First-principles data

Task: estimate the r2SCAN result for tetragonal Pd$_9$BiSb$_2$ (P4/mmm).
Answer: average volume per atom 16.6 Å³/atom

Q: What does r2SCAN give for orthorhombic Ba$_3$Mg$_4$Zn$_4$ (Immm)?
A: The absorptive part of the interband relative permittivity at 3 eV is 6.1 and the absorptive part of the interband relative permittivity at 5 eV is 3.0.

Task: estimate the r2SCAN result for Rh5IrPd2 (I4/mmm).
Answer: free-carrier plasma energy without interband screening 6.67 eV, minimum unscreened plasma energy over polarizations 6.01 eV, energy of the lowest plasmon mode 8.77 eV, −ε$_1$/ε$_2$ at 633 nm 1.2, total solar absorptance of an opaque surface 17 % and visible light transmittance of a 10 nm film 12 %

Task: estimate the r2SCAN+rVV10 result for triclinic C$_{13}$H$_{11}$Cl$_2$N (P$\bar{1}$).
Answer: VB1–VB2 splitting 0.07 eV

Q: What does r2SCAN give for monoclinic La$_2$CdB$_{10}$O$_{19}$ (C2)?
A: The mean La Bader volume is 17.9 Å^3, the mean Cd Bader volume is 15.0 Å^3, the mean B Bader volume is 1.3 Å^3 and the mean O Bader volume is 13.7 Å^3.

Q: What does r2SCAN give for the 99Ru Mössbauer spectrum of Ta4Ru5Al (P4/mmm)?
A: The mean isomer shift δ with respect to metallic ruthenium is -0.09 mm/s.

Q: What does r2SCAN give for orthorhombic ordered Mg$_7$Ga$_{0.5}$Al$_{0.5}$ (Amm2)?
A: The density of states at the Fermi energy is 0.39 per eV per atom.

Q: What does r2SCAN give for hexagonal DyCd$_2$ (P6/mmm)?
A: The free-carrier plasma energy without interband screening is 5.40 eV, the minimum unscreened plasma energy over polarizations is 4.72 eV, the energy of the lowest plasmon mode is 7.44 eV, the −ε$_1$/ε$_2$ at 633 nm is 0.63, the total solar absorptance of an opaque surface is 42 % and the visible light transmittance of a 10 nm film is 44 %.

Q: What does HSE06 give for monoclinic Na$_2$CaZn$_2$S$_4$ (C2/m)?
A: The calculated energy gap is 3.31 eV.

Q: What does r2SCAN give for Ni7GaP2 (I4/mmm)?
A: The reflectivity at 450 nm is 54 %, the reflectivity at 550 nm is 57 %, the reflectivity at 633 nm is 61 % and the reflectivity at 650 nm is 62 %.

Task: estimate the r2SCAN result for monoclinic KMn$_5$Se$_8$ (C2/m).
Answer: mean atoms-in-molecules (AIM) charge on K 0.84 e, mean atoms-in-molecules (AIM) charge on Mn 1.19 e and mean atoms-in-molecules (AIM) charge on Se -0.85 e

Task: estimate the r2SCAN result for rhombohedral AgPS$_2$ (R$\bar{3}$).
Answer: VB1–VB2 splitting 0.00 eV

Task: estimate the r2SCAN+rVV10 result for rhombohedral Ag$_6$BiCl$_{12}$ (R$\bar{3}$).
Answer: net magnetic moment μ 0.04 μ_B/atom

Task: estimate the r2SCAN+rVV10 result for monoclinic MnMo$_6$Te$_6$ (C2/m).
Answer: elastic modulus c$_{46}$ 3.3 GPa

Task: estimate the r2SCAN+rVV10 result for triclinic C$_{14}$H$_{16}$O$_3$S (P$\bar{1}$).
Answer: S-site V$_{zz}$ -27.2 ×10²¹ V/m², η of the EFG at S 0.62, magnitude of C$_Q$(S) 45.6 MHz and max. NQR freq. (S) 24.2 MHz

Q: What does r2SCAN+rVV10 give for cubic Ba$_6$ZrS$_8$ (Fm$\bar{3}$m)?
A: The m$_e$* is 0.73 mₑ.

Task: estimate the r2SCAN result for orthorhombic Er$_3$Pt$_2$Ga$_9$ (Immm).
Answer: absorption cross section per unit volume of a small sphere in water from 400 to 700 nm 12 μm²/μm³ and absorption cross section per unit volume of a small sphere in water from 700 to 1350 nm 4.3 μm²/μm³

Q: What does r2SCAN+rVV10 give for hexagonal CaLaAu$_2$Sb$_2$ (P6$_3$/mmc)?
A: The absorptive part of the interband relative permittivity at 0.5 eV is 9.1, the absorptive part of the interband relative permittivity at 0.75 eV is 4.3, the absorptive part of the interband relative permittivity at 1 eV is 5.6, the absorptive part of the interband relative permittivity at 1.25 eV is 15, the absorptive part of the interband relative permittivity at 1.5 eV is 23 and the absorptive part of the interband relative permittivity at 2 eV is 11.

Task: estimate the HSE06 result for tetragonal KNa$_2$TaO$_4$ (I$\bar{4}$2m).
Answer: calculated minimum direct energy gap 5.97 eV, bandgap calculated with spin–orbit coupling (SOC) 5.68 eV and calculated spin-orbit-corrected direct band-gap energy 5.96 eV

Q: What does r2SCAN shifted to the HSE06 gap give for cubic Cu$_6$ZrWS$_8$ (F$\bar{4}$3m)?
A: The long-wavelength refractive index is 2.57, the high-frequency dielectric constant is 6.59, the real refractive index (589 nm) is 2.84, the E$_{onset}$ (direct absorption, α = 1/μm) is 2.51 eV, the calculated E$_{onset}$ − E$_g$ is 0.33 eV and the E$_{onset}$ (direct absorption, α = 10/μm) is 2.74 eV.

Q: What does r2SCAN+U give for tetragonal NiMnTeO$_6$ (P4$_2$nm)?
A: The saturation magnetisation μ_0M_s is 0.63 T.

Task: estimate the r2SCAN result for tetragonal V$_{15}$WFe$_4$ (P4/mmm).
Answer: Drude plasma frequency 4.25 eV, Fermi-surface rms average of v$_F$ 3.13 ×10⁵ m/s, bulk resistivity × electron mean free path 10.2 ×10⁻¹⁶ Ω m², minimum plasma energy ħω_p 3.57 eV, maximum Drude plasma frequency 4.55 eV and ρ$_{0λ}$ along the best axis 9.06 ×10⁻¹⁶ Ω m²

Q: What does r2SCAN give for orthorhombic Ca$_8$Pd$_3$Au$_2$ (Cmmm)?
A: The visible light transmittance of a 10 nm film is 44 %, the width of the hyperbolic frequency range is 0.00 eV and the mean imaginary dielectric constant ε₂ due to interband transitions at wavelengths of 800 to 2500 nm is 36.

Task: estimate the r2SCAN result for rhombohedral Sc$_2$Zr$_2$Rh$_3$ (R$\bar{3}$m).
Answer: elastic modulus c$_{11}$ 205 GPa, elastic modulus c$_{12}$ 97.1 GPa, elastic modulus c$_{13}$ 99.2 GPa, elastic modulus c$_{33}$ 159 GPa, elastic modulus c$_{44}$ 66.7 GPa and elastic modulus c$_{14}$ 24.8 GPa